Calculated properties

1. Cs2PtHgBr6 (I4/mmm), (100) face, 3.9 Å thin film: r2SCAN calculated lowest direct band-gap energy E_dir 1.548 eV
2. ordered Cd0.75Hg0.25Se (Pmc21): PBEsol (remark: doubtful: the gap is so narrow that the bands may be crossed or inverted) calculated lowest direct band-gap energy E_dir 0.143 eV
3. Pb2SnS3 (Pmmn), (010) face, 18.6 Å thin film: LDA calculated lowest direct band-gap energy E_dir 1.126 eV
4. Ga4N3As (Cm), (010) surface, 6.7 Å film: PBEsol calculated lowest direct band-gap energy E_dir 0.997 eV
5. Ga2Si2O7 (C2/m), (110) surface, 9.7 Å film: r2SCAN calculated lowest direct band-gap energy E_dir 3.959 eV
6. ordered AlP0.75As0.25 (P3m1), (11-20) face, 5.8 Å thin film: GW (G0W0@PBEsol) calculated lowest direct band-gap energy E_dir 2.510 eV
7. BaHOBr (Pnma), (010) face, 6.5 Å thin film: PBEsol+D3 calculated lowest direct band-gap energy E_dir 4.154 eV
8. K2Pt (Fm-3m): SCAN calculated lowest direct band-gap energy E_dir 1.468 eV
9. ScBr2I (C2/m), isolated sheet, 1-layer: HISS calculated lowest direct band-gap energy E_dir 4.387 eV
10. ScO2 (scandium dioxide) (C2/m), (010) face, 5.0 Å thin film: HSE06 calculated lowest direct band-gap energy E_dir 3.729 eV
11. ordered Cd0.8Hg0.2S0.6Se0.4 (Imm2): HSEsol calculated lowest direct band-gap energy E_dir 1.250 eV
12. Hf2ZrS4Te2 (C2/m), sheet, 1 layer: HSE06+D3 calculated lowest direct band-gap energy E_dir 0.778 eV